Calculated properties

* cubic Ru4BaSb12 (space group No. 204): r²SCAN energy of formation -0.39 eV/atom